Ni4N (space group Pm-3m), -2.4% biaxial strain in the (001) plane, other dimensions held by PET-OMat-S (machine-learned potential) (remark: without LO-TO splitting) → highest-frequency Γ mode without LO–TO splitting 657 cm⁻¹
AlZrZn2 (space group Amm2) by HSE06 → DOS near E$_{F}$ (about ±0.2 eV) 0.443 states/eV per atom, average band velocity magnitude at E$_{F}$ 5.265 10⁵ m/s
ScCuSn (space group P6$_{3}$mc), constrained to the ScPtSn lattice by LAK → DOS near E$_{F}$ (about ±0.2 eV) 0.170 states/eV per atom
Rb$_{2}$TiCl$_{6}$ (space group P$\bar{3}$m1) by HSE06 → calculated energy gap 3.4 eV
La$_{2}$Sc$_{2}$Ge$_{2}$N (space group I4/mmm) by LDA → DOS near E$_{F}$ (about ±0.2 eV) 0.820 states/eV per atom
BaCaGeS4 (space group P21/m) by PET-MAD-S 1.6 (machine-learned potential) → average volume per atom 26 Å^3/atom
CaLa$_{2}$Zn (space group P4/mmm), (100)-plane biaxial strain: +0.8% by HSE06 → average volume per atom 35 Å^3/atom
K$_{2}$Sn$_{2}$PSb (space group P3m1) by HSE12 → calculated energy gap 0.8 eV
InAlAsBi (space group P222$_{1}$), constrained to the InAlAsSb lattice by r2SCAN (remark: without LO-TO splitting) → highest-frequency Γ mode without LO–TO splitting 337 cm⁻¹
ordered AlP$_{0.125}$As$_{0.875}$ (space group R3m) by PET-OMat-S (machine-learned potential) (remark: without LO-TO splitting) → highest-frequency Γ mode without LO–TO splitting 430 cm⁻¹
Cu$_{4}$AgAl$_{5}$ (space group P4/mmm) by HSE03 → average volume per atom 14 Å^3/atom
ZnTiF$_{6}$ (space group Fm$\bar{3}$m) by r2SCAN (remark: doubtful) → hole eff. mass (directional harmonic avg.) 1.227 m_0
In$_{3}$PAsSb (space group Imm2) by WC (remark: doubtful: it includes the strain energy of another functional's geometry) → E$_{f}$ -0.1 eV per atom
LaSH (space group P$\bar{6}$m2) by PET-OMat-S (machine-learned potential) → average volume per atom 18 Å^3/atom
Zn$_{2}$La$_{2}$CuAgP$_{4}$ (space group Cm) by r2SCAN → E$_{f}$ -0.9 eV per atom
Sr$_{2}$AuAs (space group Fm$\bar{3}$m) by PBEsol → lowest q = 0 optical phonon frequency ν$_{opt}$ (minus sign if imaginary) 63.18 cm⁻¹, mean phonon thermal conductivity κ$_{ph}$ at a temperature of 300 K 1.197 W m⁻¹ K⁻¹, orientation-averaged phonon thermal conductivity at 300 K for isotopically pure material 1.198 W m⁻¹ K⁻¹